DFT results

| Crystal | System | Theory | Remark | net Ru growth per cycle at 400 °C [atoms/nm²] |
|---|---|---|---|---|
| thermal ALD of ruthenium films on Ru(0001) from Ru(CH2CHCHCH2)(CO)3, with HCOOH as the second reactant | doses: 10 Pa for 2 s then 100 Pa for 10 s, with 5 s purges | a mean-field microkinetic model on rev-vdW-DF2 (worse than guessing on published processes) | this model missed its lab check; the precursor already loosens a ligand as it lands; the model has no sink for the precursor's carbon, so any that stays limits growth; self-limited growth | 4.0 |